With harmonic transition-state theory on r2SCAN+rVV10//rev-vdW-DF2, we obtain for SiF₂CH₃(ads) → CH₃(ads) + SiF₂(ads) on Mo(110) (remark: the same calculation in rev-vdW-DF2 missed its lab check on barriers) a 200 °C forward rate constant, log10(k/s⁻¹) of 6.7, a 300 °C forward rate constant, log10(k/s⁻¹) of 7.6, a 400 °C forward rate constant, log10(k/s⁻¹) of 8.3 and a 300 °C reverse rate constant per site at unit coverages, log10(k/s⁻¹) of 6.0.

With HSE06, we obtain for Fe on Si's site in Si2N2O (space group Cmc21) (charge -1, spin 5/2, about C1 symmetry, nucleus: Si with 1 O at 1.63 Å and 3 N at 1.67 to 1.74 Å, 2.98 Å from the atom with the most spin, mean of 2 alike) (remark: the isotropic part lacks core polarization) a ²⁹Si principal hyperfine coupling constant (smallest in magnitude) of -2.24 MHz, an intermediate-magnitude principal value of the ²⁹Si hyperfine tensor of -2.63 MHz and a largest-magnitude principal component of A(²⁹Si) of -4.15 MHz.

With DD-r2SCAN, we obtain for Co on Hf's site in HfZrO4 (space group Pc) (an ordered alloy, in its lowest form at each charge) (remark: the supercell may bias an open shell's anisotropy; not checked against measurements) a strain derivative of the defect formation energy, dE_f/dε, for biaxial tension in the (001) plane, q = -1, E_F at the VBM of 38 meV/% and a strain sensitivity of the charged-state formation energy at the VBM, q = -1, uniaxial tensile stress along [100], signed per unit tensile strain of 6 meV/%.

With harmonic transition-state theory on rev-vdW-DF2, we obtain for the reaction Ta(N(CH3)2)5* + H* → Ta(N(CH3)2)4* + HN(CH3)2* on Al-terminated Al3Ta(110) (remark: this method missed its lab check on barriers; the saddle is only one stage's, and another may be higher; a lower minimum lies just before the saddle; DFT didn't follow the whole path) a log10 of the forward rate constant in s⁻¹ at 200 °C, per site at unit coverages of 3.7, a log10 of the forward rate constant in s⁻¹ at 300 °C, per site at unit coverages of 5.2 and a log10 of the forward rate constant in s⁻¹ at 400 °C, per site at unit coverages of 6.3.